With r2SCAN+rVV10 shifted to the HSE06 gap, we obtain for hexagonal CaP2Sr (P-62m) a RI at 589 nm (polarization ⊥ c) of 2.83 and a refractive index along the c axis at 589 nm of 3.68.
With r2SCAN+rVV10 shifted to the HSE06 gap, we obtain for monoclinic C6H4Cl2CuN2S (P2_1/m) a refractive index along a* (λ = 589 nm) of 1.81, a real part of the refractive index for E ∥ b at 589 nm of 2.14 and a refractive index along the c axis at 589 nm of 2.32.
With r2SCAN+rVV10 shifted to the HSE06 gap, we obtain for triclinic C24H22CuN4O4 (P-1) a real part of the refractive index at 589 nm with the electric field 17° off the b axis of 1.51, a principal refractive index at 589 nm (36° from a) of 1.88 and a refractive index (589 nm, 37° from c) of 2.01.
Calculations on orthorhombic Br6NaO2U2 (Immm) with r2SCAN+rVV10 shifted to the HSE06 gap yield a RI at 589 nm (along a) of 1.98, a real part of the refractive index for E ∥ b at 589 nm of 1.09 and a refractive index along the c axis at 589 nm of 2.00.
Calculations on orthorhombic Br3ClHgRb2 (Immm) with r2SCAN+rVV10 shifted to the HSE06 gap yield a RI at 589 nm (along a) of 1.91, a real part of the refractive index for E ∥ b at 589 nm of 1.99 and a refractive index along the c axis at 589 nm of 1.94.
Calculations on triclinic C16H18ClNO2S (P-1) with r2SCAN+rVV10 shifted to the HSE06 gap yield a principal refractive index at 589 nm (40° from a) of 1.66, a real part of the refractive index at 589 nm with the electric field 38° off the b axis of 1.79 and a refractive index (589 nm, 33° from c) of 1.84.
With r2SCAN shifted to the HSE06 gap, we obtain for monoclinic AgGaS3Zn (Cm) a principal refractive index at 589 nm (46° from a) of 2.55, a real part of the refractive index for E ∥ b at 589 nm of 2.57 and a refractive index (589 nm, 20° from c) of 2.58.
With r2SCAN+rVV10 shifted to the HSE06 gap, we obtain for orthorhombic AuI (Cmme) a RI at 589 nm (along a) of 2.89, a real part of the refractive index for E ∥ b at 589 nm of 2.61 and a refractive index along the c axis at 589 nm of 2.86.